Calculated properties

HSEsol gives Ag16Mg7PdSi8Se32 (space group #8) a formation energy of -0.56 eV per atom.

r²SCAN+rVV10 gives Ni2SnBr6 (space group #163) a density of 4.80 g/cm³, a formation energy ΔEcp relative to the most competing phases of 82 meV atom⁻¹ and an atomisation energy per atom of 3.12 eV per atom.

HSE06 hybrid DFT gives Cu4ScIn3Si4S16 (space group P-4) a computed band gap with SOC of 2.80 eV.

r²SCAN+rVV10 predicts that Cd4Te2SeS (space group #6) has a formation energy of -0.60 eV per atom.

r2SCAN meta-GGA predicts that Pb3Ir3O11 (space group #201) has a largest local moment of 0.40 μ_B, a volume magnetization μ0M of 0.00 T, a magnitude of the spin polarization at the Fermi level of 0.00 % and an energy advantage of parallel spin alignment over the best alternative arrangement of -12 meV per magnetic atom.

r2SCAN meta-GGA predicts that Nd2Mn2O7 (space group #227) has a bulk modulus B of 198 GPa.

r²SCAN+U gives a neutral missing Si atom (Va_Si) in MgV2Si4O10(OH)F (space group #2) a change in total supercell magnetisation on introducing a vacancy of 2 μ_B.

r2SCAN meta-GGA predicts that a (010) slab of HfTa2Ir2CuInSn2 (space group #44) (remark: may be polar) has a surface formation energy of 2.06 J/m2.

r²SCAN+rVV10 gives Ga12SbAs4P7 (space group #8) a formation energy of -0.43 eV per atom.

r²SCAN+rVV10 predicts that LiBiTeSe (space group R3m) has a computed energy gap of 1.43 eV.

the study of doping limits (r²SCAN, against HSE06's band edges) gives WP4O12 (space group I-4) an n-type Fermi-level pinning position below the conduction band edge of 0.62 eV.

HSE06 hybrid DFT predicts that ZnSF2 (space group #146) has a computed smallest direct gap of 3.93 eV.

r²SCAN+U predicts that CuMnTiO4 (space group #74) has an atomic volume of 10.9 Å^3/atom.

r2SCAN meta-GGA gives CrNb4V2SiO20 (space group #3) a bulk modulus B of 49 GPa.

r2SCAN meta-GGA predicts that a (101) slab of Cs2CuPdI5 (space group #123) has a surface formation energy of 0.06 J/m2.

rev-vdW-DF2 gives AlS (space group #160) an atomic volume of 21.8 Å^3/atom.